First-principles data

cubic scandium(III) oxide, defect pair of interstitial H and interstitial H by PBE0 => pair binding energy (H_i^1+ + H_i^1+ ⇌ (H_i-H_i)^2+, positive if bound) -0.21 eV, pair binding energy (H_i^1- + H_i^1+ ⇌ (H_i-H_i)^0, positive if bound) 0.48 eV, pair binding energy (H_i^1- + H_i^1- ⇌ (H_i-H_i)^2-, positive if bound) -0.11 eV
Be2Sn2As3P (C2, monoclinic), Be monovacancy, growth conditions giving the lowest defect formation energy by r2SCAN with HSE06 band edges (remark: further charges may be stable) => defect formation energy at the valence band maximum (q = +2) 1.43 eV, defect formation energy at the valence band maximum (q = +1) 1.77 eV, defect formation energy at the valence band maximum (q = 0) 2.21 eV, defect formation energy at the valence band maximum (q = -1) 2.74 eV, defect formation energy at the valence band maximum (q = -2) 3.09 eV
Ca2PN3 (Cmce), (010) surface, ending in Ca over N, from the bulk band edges by r²SCAN => conduction band minimum below the vacuum level -0.69 eV
Zn4V2O9 (P21, monoclinic), vanadium antisite on the Zn site, Wyck. 2a, frac. coords. 0.28 0.7 0.39 by HSE => (3+/2+) level relative to the valence band maximum 1.50 eV, (3+/2+) level's depth below the conduction band minimum 2.49 eV, (2+/1+) level relative to the valence band maximum 2.10 eV, (2+/1+) level's depth below the conduction band minimum 1.90 eV, (1+/0) level relative to the valence band maximum 2.90 eV, (1+/0) level's depth below the conduction band minimum 1.09 eV
(210)-oriented alpha-manganese monoselenide surface, top layer MnSe, then MnSe, from the bulk band edges by r²SCAN => conduction band minimum below the vacuum level 3.20 eV
NdEr3S6 (P21/m, monoclinic), interstitial H, growth conditions giving the lowest defect formation energy by r2SCAN with HSE06 band edges => defect formation energy at the valence band maximum (q = +1) 0.21 eV, defect formation energy at the valence band maximum (q = -1) 3.05 eV
(001)-oriented potassium ammonozincate surface (P-1, triclinic), top layer H, then H by r²SCAN => occupied surface-state level above the bulk VBM 0.10 eV, average surface stress (fxx + fyy)/2 (positive in tension) 0.1 N/m
monoclinic zirconium oxide (P21/c, monoclinic), defect pair of Al on the Zr site and interstitial H by HSE (remark: the host may rearrange around Al_Zr–H_i(+2); the host may rearrange around Al_Zr(+1)) => pair binding energy (Al_Zr^1+ + H_i^1+ ⇌ (Al_Zr-H_i)^2+, positive if bound) 0.09 eV
beta-gallia, defect pair of N on the O site and Sn on the Ga site by r²SCAN => pair binding energy (N_O^1+ + Sn_Ga^1+ ⇌ (N_O-Sn_Ga)^2+, positive if bound) -0.48 eV, pair binding energy (N_O^0 + Sn_Ga^1+ ⇌ (N_O-Sn_Ga)^1+, positive if bound) -0.02 eV, pair binding energy (N_O^1- + Sn_Ga^1+ ⇌ (N_O-Sn_Ga)^0, positive if bound) 0.73 eV
(100)-oriented SrNiC2 surface (Amm2, orthorhombic), top layer half a plane of Sr, then NiC2, from the bulk band edges by HSE => conduction band minimum below the vacuum level 1.40 eV
(110)-oriented Mg2SnGeN4 surface (Pmn21, orthorhombic), top layer GeN, then MgN, from the bulk band edges by HSE => valence band maximum below the vacuum level 5.98 eV
AgMgGaSe3 (Cm, monoclinic), Ga antisite on the Mg site by HSE => (1+/0) level relative to the valence band maximum 1.27 eV, (1+/0) level's depth below the conduction band minimum 0.03 eV
Ca19In8N7 (Fm-3m, cubic), neutral Ca monovacancy, 48h site at (0, 0.16, 0.16), Ca-rich conditions by r²SCAN => defect formation energy 1.87 eV
rhombohedral YOF (R-3m), interstitial Fe by r2SCAN with HSE06 band edges (remark: further charges may be stable) => ZPL energy for electron capture by the +2 charge state 3.97 eV, lattice relaxation energy for electron capture by the +2 charge state 1.01 eV, mean phonon energy Eph for capture of an electron by the +2 charge state 55 meV, lower bound to the Huang-Rhys S factor for electron capture at a centre in charge state +2 18.4, classical ΔEb for nonradiative electron capture at charge +2 2.18 eV, vertical emission energy for radiative electron capture by the +2 state 2.96 eV
scheelite-type calcium selenate, Y on the Ca site, in equilibrium with the host's decomposition products by r2SCAN with HSE06 band edges (remark: further charges may be stable) => defect formation energy E^f for a mid-gap Fermi level 0.31 eV
cubic calcium difluoride, defect pair of a F monovacancy and interstitial H by HSE (remark: the atom fills the vacancy) => metastable (1+/0) level relative to the valence band maximum 3.52 eV, metastable (1+/0) level's depth below the conduction band minimum 5.93 eV
Zn3Te2Se (Cc, monoclinic), Nd on the Zn site, Wyck. 4a, frac. coords. 0 0.08 0, most defect-favoring growth limit by r2SCAN+rVV10 with HSE06 band edges (remark: further charges may be stable) => defect formation energy at the valence band maximum (q = +1) 0.61 eV, defect formation energy at the valence band maximum (q = 0) 2.82 eV, defect formation energy at the valence band maximum (q = -1) 4.96 eV, defect formation energy at the valence band maximum (q = -2) 7.68 eV
(101)-oriented CsCd4As3 surface (P4/mmm, tetragonal), top layer half a plane of Cs, then Cd by r2SCAN+rVV10 => calculated energy gap at the surface 0.61 eV
(101)-oriented HoRh2Si2 surface (I4/mmm, tetragonal), top layer Ho, then Rh by r²SCAN => WF 2.74 eV
ScGe2TaO8 (I-4m2), (100) surface, ending in O over O and ScGe2TaO4, from the bulk band edges by r²SCAN => conduction band minimum below the vacuum level 3.71 eV
LaPS (Pnma), (101) surface, ending in La over LaS, from the bulk band edges by HSE => valence band maximum below the vacuum level 3.82 eV
Li2Pt(IO3)6 (P3) by r²SCAN => cell volume per atom 14.6 Å³ per atom
TaC (Fm-3m), N migration by the vacancy mechanism, rock-salt, on C's site, paired with a vacancy of C by r²SCAN => barrier to long-range migration in three dimensions 3.59 eV, highest transition state energy for dopant hopping 2.55 eV
beta-trisilicon tetranitride (P63/m, hexagonal), defect pair of C on the N site and C on the N site by HSE => pair binding energy (C_N^0 + C_N^0 ⇌ (C_N-C_N)^0, positive if bound) 2.16 eV, pair binding energy (C_N^1- + C_N^1- ⇌ (C_N-C_N)^2-, positive if bound) -0.52 eV
bixbyite indium sesquioxide, defect pair of C on the O site and C on the O site by r²SCAN (remark: a level of C_O–C_O may be missing) => pair binding energy (C_O^2+ + C_O^2+ ⇌ (C_O-C_O)^4+, positive if bound) 3.20 eV
HgCd2S3 (Cc, monoclinic), Ni on the Cd site, Wyck. 4a, frac. coords. 0.5 0.08 0.5, most defect-favoring growth limit by r2SCAN+rVV10 with HSE06 band edges => defect formation energy at the valence band maximum (q = +1) 0.22 eV, defect formation energy at the valence band maximum (q = 0) 0.54 eV, defect formation energy at the valence band maximum (q = -1) 2.27 eV
molybdenum(IV) sulfide (P63/mmc, hexagonal), Ni on the Mo site, growth conditions giving the lowest defect formation energy by r2SCAN+rVV10 with HSE06 band edges (remark: The perfect crystal gains by a distortion that a defect or a carrier set off in another calculation, so it is probably unstable at 0 K, and these numbers are for the undistorted form) => defect formation energy at the valence band maximum (q = +2) 3.13 eV, defect formation energy at the valence band maximum (q = +1) 2.72 eV, defect formation energy at the valence band maximum (q = 0) 3.00 eV, defect formation energy at the valence band maximum (q = -1) 3.95 eV, defect formation energy at the valence band maximum (q = -2) 5.59 eV
(001)-oriented CaIrGe3 surface (I4mm, tetragonal), top layer half a plane of Ge, then Ca by r²SCAN => WF 3.82 eV
(01-111)-oriented Sn3Se4 surface (R-3m, rhombohedral), top layer Se, then Sn by r2SCAN+rVV10 => surface energy γ 0.35 J/m2
In2AlSb3 (I-4m2, tetragonal), interstitial In by r2SCAN+rVV10 with HSE06 band edges => (1+/0) level relative to the valence band maximum 0.93 eV, (1+/0) level's depth below the conduction band minimum 0.00 eV
RhSi3P3 (P21), (100) surface, ending in half a plane of Si over P, P, Si and Si by r²SCAN => WF 4.98 eV
wurtsalt ZnZrN2, N monovacancy, 1c site at (2/3, 1/3, 0.19), chemical potentials set by the host's decomposition phases by r2SCAN with HSE06 band edges (remark: further charges may be stable) => defect formation energy at the valence band maximum (q = +3) -1.42 eV, defect formation energy at the valence band maximum (q = +2) -0.67 eV, defect formation energy at the valence band maximum (q = +1) 0.19 eV, defect formation energy at the valence band maximum (q = 0) 2.68 eV, defect formation energy at the valence band maximum (q = -2) 8.22 eV